Computed values

crystal; symmetry; functional; result
Sn2Se2S; Pm; hybrid DFT (HSE06); calculated bandgap energy 0.0 eV
CuYP; P-6m2; HISS; V/N 18 A^3/atom